Computed values

Cr substituting for Mo in BaMoF6 (R-3) (1 in 4) was studied in vdW-DF (remark: doubtful: it includes the strain energy of another functional's geometry), where its substitutional energy equals -1.18 eV.
Mo on the Fe site (15-fold site) in Fe5Si3 (P63/mcm) (site fraction 1/20) was studied in GGA-PBEsol, where its substitutional energy equals 0.14 eV.
S substituting for O (site 2 of 3) in AgInSe2O8 (C2/m) (1 in 32) was studied in HSE, where its substitutional energy equals 1.50 eV.
In on the Nb site in D022 NbPd3 (site fraction 1/9) was studied in SevenNet-0 (machine-learned potential), where its substitutional energy equals -0.25 eV.
Ir substituting for Sb (next to 6 Se) in Sb2Se2Te (R3m) (1 in 14) was studied in r2SCAN+rVV10, where its substitutional energy equals 0.53 eV.
Lu on the Y site in orthorhombic lanthanum yttriate (site fraction 1/8) was studied in PET-OMat-S (machine-learned potential), where its substitutional energy equals -0.35 eV.
Within HSE, Mn on the Cr site in CrCuAl2 (P4/mmm) (site fraction 1/8) (remark: doubtful: it includes the strain energy of another functional's geometry) is found to have a substitutional energy of -0.37 eV.
Within GGA-PBEsol, Al on the Ge site in GeBiTe3 (P-1) (site fraction 1/6) is found to have a substitutional energy of -0.84 eV.
Within r²SCAN, Ag on the Ru site in MgRu2Ge2 (I4/mmm) (site fraction 1/10) is found to have a substitutional energy of 1.08 eV.
Pb substituting for Al (site 1 of 2) in InAl2P3 (R3) (1 in 16) was studied in r²SCAN, where its substitutional energy equals 2.79 eV.
Within PET-OMat-S (machine-learned potential), Nb substituting for Ti in TiSe2 (C2/m) (1 in 12) (remark: doubtful: it includes the strain energy of another functional's geometry) is found to have a substitutional energy of 0.96 eV.
Within r²SCAN, Pd substituting for Co (site 3 of 3) in Mn3Co4Pt (P-4m2) (1 in 16) (remark: doubtful: two programs disagree under PBEsol) is found to have a substitutional energy of -2.06 eV.
S on the As site in ordered Cs1.5Li1.5As (R-3m) (site fraction 1/8) was studied in GGA-PBEsol (remark: doubtful), where its substitutional energy equals -1.09 eV.
Vanadium on the Mo site (next to 3 S and 3 Se) in WMo2S3Se3 (P3m1) (site fraction 1/8) was studied in HSE06+D3(BJ), where its substitutional energy equals 0.04 eV.
Within r²SCAN, Sr on the Zr site in 1T-zirconium(IV) telluride (site fraction 1/9) (remark: doubtful: it includes the strain energy of another functional's geometry) is found to have a substitutional energy of 0.75 eV.
Within PET-OMat-S (machine-learned potential), Au on the Pd site (12-fold site) in YPd5Si (P4/mmm) (site fraction 1/20) is found to have a substitutional energy of 0.24 eV.
Within HSE, Pb substituting for Ru in L12 NbRu3 (Pm-3m) (1 in 24) (remark: doubtful) is found to have a substitutional energy of 0.41 eV.
Within LDA, Ag on the Rh site in BaRh2In9 (P6/mmm) (site fraction 1/4) (remark: doubtful: it includes the strain energy of another functional's geometry) is found to have a substitutional energy of 1.94 eV.
Within HSE, Mo substituting for Au in B11 TiAu (P4/nmm) (1 in 16) is found to have a substitutional energy of 2.02 eV.
Within r2SCAN+D3(BJ), As on the Te site (site 2 of 4) in Hf4ZrSe6Te4 (P3m1) (site fraction 1/12) is found to have a substitutional energy of 1.10 eV.
Within r²SCAN, F on the O site in YCu3O4 (Pm-3n) (site fraction 1/16) is found to have a substitutional energy of -0.55 eV.
Within r2SCAN+D3(BJ), Br on the Te site (site 3 of 6) in BiInSb2Te6 (Cm) (site fraction 1/18) is found to have a substitutional energy of -0.33 eV.
Hg on the Ag site in tetragonal silver gallium disulfide (site fraction 1/8) was studied in GGA-PBEsol, where its substitutional energy equals 1.13 eV.
Within GGA-PBEsol, Au on the Pt site in Ba4PtPd2 (I-42d) (site fraction 1/4) (remark: doubtful: two programs disagree under PBEsol) is found to have a substitutional energy of 0.08 eV.
Within r2SCAN+rVV10, Ga on the Sn site in Pb4SnSeTe4 (R-3m) (site fraction 1/4) is found to have a substitutional energy of 0.56 eV.
Sb on the Sn site (next to 4 Si) in ordered Si0.5Ge0.25Sn0.25 (P1) (site fraction 1/8) was studied in MACE-MPA-0 (machine-learned potential), where its substitutional energy equals -0.03 eV.
Zn on the Cu site in AgCuHgGeS4 (I-4) (site fraction 1/4) was studied in LDA (remark: doubtful: it includes the strain energy of another functional's geometry), where its substitutional energy equals 0.12 eV.
Ni on the Pd site (14-fold site) in Pd3B (Pnma) (site fraction 1/24) was studied in r²SCAN, where its substitutional energy equals 0.57 eV.
Au on the Pd site (next to 4 Ag and 8 Pd) in HfPd6Ag (P4/mmm) (site fraction 1/24) was studied in HSE, where its substitutional energy equals -0.31 eV.
Within r²SCAN, Ca on the Nb site (6-fold site) in Nb3Si2 (P4/mbm) (site fraction 1/18) is found to have a substitutional energy of 1.72 eV.
Within MS0, Zn substituting for Al in InGaAl2P4 (I-42m) (1 in 16) (remark: doubtful: it includes the strain energy of another functional's geometry) is found to have a substitutional energy of 2.14 eV.
Within PET-OMat-S (machine-learned potential), Sb on the Si site (site 2 of 2) in SiO2 (silicon(IV) oxide) (Cc) (site fraction 1/12) is found to have a substitutional energy of 6.01 eV.